Compound & System & Method & Remark & Atoms-in-molecules (AIM) charge on Al in the ground state [e] & Al Bader charge (core-hole state, incl. hole charge) [e] \\
\hline
bare (0001) surface of α-Al$_2$O$_3$ & surface Al atom (bonded to 3 O, and to O of the adsorbate; 0.5 Å above the adsorbate-free surface's top heavy atom) beside intact adsorbed hexafluoroacetylacetone (enol), adsorbed at an areal density of 0.73/nm² & r2SCAN on r2SCAN+rVV10 geometries & at best metastable, as a reacted form is lower; a bond of the surface opens & 2.48 & 2.95 \\
clean (110) surface of RuAl & surface Al atom (bonded to 6 Ru and 3 Al, and to F of the adsorbate; level with the adsorbate-free surface's top heavy atom) beside reacted ClF3 (split into Cl (on Al and Ru), F (on Al and Ru) and 2 × F (on Al)), adsorbed at an areal density of 1.00/nm² & r2SCAN on r2SCAN+rVV10 geometries & other products may be lower & 1.99 & 0.85 \\